crystal, space group, system, method, remark, result
MgO, -, "gallium-scandium pair (Ga_Mg–Sc_Mg), charge 0, atom: Ga with 6 O at 2.13 to 2.47 Å, part of the defect", DFT-r2SCAN, -, ground-state q_Bader(Ga) 0.80 e
clean GaN(10-10), -, "surface Ga atom (bonded to 3 N, and to F of the adsorbate; 0.1 Å below the adsorbate-free surface's top heavy atom; Ga-N 1.89 to 1.94 Å, Ga-adsorbate F 1.92 Å) beside intact adsorbed SiF4, at a coverage of 1.01/nm²", r2SCAN on r2SCAN+rVV10 geometries, "partly dissociated, with a bond stretched by over 18%", "ground-state partial charge on Ga from Bader analysis 1.71 e; final-state Bader charge of Ga, including the core-hole charge 2.03 e"
GaP, -, "vacancy-hydrogen pair (V_P–H_i), charge +2, atom: Ga with 3 P at 2.29 to 2.30 Å, 2.8 Å from the defect", DFT-r2SCAN, -, ground-state q_Bader(Ga) 0.76 e; defect-induced change in the Bader charge on gallium -0.04 e
amorphous InGaZnO4 with 6.9 OH groups/nm², -, "Ga atom (bonded to 3 N, and to O of the surface) of intact adsorbed Ga(NMe2)3, at a coverage of 0.86/nm²", r2SCAN on r2SCAN+rVV10 geometries, "one small patch, and a learned potential made the glass; the surface is metastable, as it has a lower form; a bond of the surface opens", "ground-state partial charge on Ga from Bader analysis 1.71 e; final-state Bader charge of Ga, including the core-hole charge 2.04 e; Bader electrons gained by the adsorbate upon core-hole creation (overestimates the charge transfer) 0.23"
beta-Ga2O3, -, "sulfur-gallium pair (S_O–Ga_i), +3 charge state, on the gallium site coordinated by 4 O at 1.84 to 1.87 Å and the oxygen site coordinated by 3 Ga at 1.84 to 1.94 Å", DFT-r2SCAN, -, Bader effective charge of an individual Ga atom at a distance of 0.4 Å from the defect center 1.95 e; Bader effective charge of an individual O atom at a distance of 1.5 Å from the defect center -1.29 e; mean Bader charge per atom for 2 O atoms lying 2.0 Å from the defect center -1.32 e; mean Bader charge per atom for 2 O atoms lying 2.1 Å from the defect center -1.30 e; Bader effective charge of an individual O atom at a distance of 2.5 Å from the defect center -1.31 e; Bader effective charge of an individual Ga atom at a distance of 2.6 Å from the defect center 1.88 e
amorphous Ni60Nb40 with one Ni atom replaced by Ga, -, mean value over the sites sampled, DFT-r2SCAN, a learned potential made the glass, atoms-in-molecules (AIM) charge on Ga -0.37 e; atomic volume of Ga from Bader analysis 14.5 Å^3; Ga magmom 0 Bohr magnetons; d_NN of Ga 2.33 Å
Ti2CN, I41/amd, "gallium diffusion via vacancies, ordered alloy, substitutional on the Ti site, paired with a Ti vacancy", DFT-r2SCAN, -, net Bader charge of the Ga atom in the transition state 1.39 e; magnetic moment of Ga at the transition state 0 Bohr magnetons; relaxation volume at the saddle point 6.1 Å^3; shortest Ga-C interatomic distance at the saddle point 1.96 Å; shortest Ga-N interatomic distance at the saddle point 2.08 Å; shortest Ga-Ti interatomic distance at the saddle point 2.51 Å
Ta, Im-3m, "gallium diffusion via vacancies, replacing tantalum, with a tantalum-site vacancy as its partner", DFT-r2SCAN, -, "Q_Bader(Ga), lowest-energy state -0.89 e; magnetic moment of Ga in the lowest-energy state 0 Bohr magnetons; ground-state relaxation volume -10.7 Å^3; shortest Ga-Ta distance in the lowest-energy state 2.85 Å"
clean GaAs(110), -, "surface Ga atom (bonded to 3 As, and to F of the adsorbate; 0.3 Å below the adsorbate-free surface's top heavy atom) beside the adsorbed product of the step WF6 → WF5* + F*, at a coverage of 0.74/nm²", r2SCAN on r2SCAN+rVV10 geometries, "the product may have lower forms; less sure, as electrons probably drifted into a level that the hole pulls down", "final-state Bader charge of Ga, including the core-hole charge 1.09 e"
bare W(110) surface, -, "Ga atom (bonded to 3 C, and to 3 W of the surface) of intact adsorbed GaMe3, at a coverage of 0.88/nm²", r2SCAN on r2SCAN+rVV10 geometries, "at best metastable, as a reacted form is lower", "ground-state partial charge on Ga from Bader analysis 0.80 e; final-state Bader charge of Ga, including the core-hole charge 0.87 e; Bader electrons gained by the adsorbate upon core-hole creation (overestimates the charge transfer) 0.83"
MoP, P-6m2, "gallium diffusion via vacancies, replacing molybdenum, with a molybdenum-site vacancy as its partner", DFT-r2SCAN, a structure wasn't relaxed in its final electronic state, net Bader charge of the Ga atom in the transition state 0.74 e; magnetic moment of Ga at the transition state 0 Bohr magnetons; relaxation volume at the saddle point 8.5 Å^3; shortest Ga-P interatomic distance at the saddle point 2.37 Å; shortest Ga-Mo interatomic distance at the saddle point 2.81 Å
Ga atom inserted into amorphous Ta39Al14N47, -, "largest interstitial voids as initial sites, relaxed, arithmetic mean over sites", DFT-r2SCAN, a learned potential made the glass, "net atomic charge of Ga from Bader analysis, saddle point of the easiest hop 0.13 e; Bader volume of Ga at the saddle point of the lowest-barrier hop 15.5 Å^3; magnetic moment on Ga at the transition state for the lowest-energy-barrier hop 0 Bohr magnetons; shortest interatomic distance to Ga at the saddle point of the minimum-barrier jump 2.10 Å"